Computed values

[r2SCAN+rVV10] ordered Mg₀.₅Hg₀.₅Se₀.₇₅S₀.₂₅ (Pm, no. 6): optical transition energy (median) = 5.029 eV
[TPSSh] GdGaO₃ (Pm3̄m, no. 221) (remark: doubtful: the result may have an error that comes from the set-up or the analysis): optical transition energy (median) = 10.32 eV
[r²SCAN] scheelite YNbO₄, +2% biaxial strain in (001), no Poisson relaxation: optical transition energy (median) = 8.434 eV, total energy per atom referenced to zero strain = 10.59 meV atom⁻¹, ⟨σ∥⟩ (tension positive) = 6.960 GPa
[rev-vdW-DF2] BaLa₂Nb₂O₉ (I4/mmm, no. 139): optical transition energy (median) = 7.097 eV
[GGA-PBEsol] BeCaO₂ (I4̄2d, no. 122), +1% biaxial strain parallel to (001): optical transition energy (median) = 9.138 eV, total energy per atom referenced to zero strain = 1.474 meV atom⁻¹, ⟨σ∥⟩ (tension positive) = 2.484 GPa
[GGA-PBEsol] Ba₃ZnAs₂O (P4/mmm, no. 123): optical transition energy (median) = 3.438 eV
[SOGGA11] CaMgGe (P6̄2m, no. 189), +1.6% [0001] uniaxial strain: optical transition energy (median) = 2.222 eV, total energy per atom referenced to zero strain = 1.249 meV atom⁻¹, uniaxial stress (tension positive) = 1.248 GPa
[GGA-PBEsol] Sr₂Sc₂O₅ (P4/mmm, no. 123): optical transition energy (median) = 7.539 eV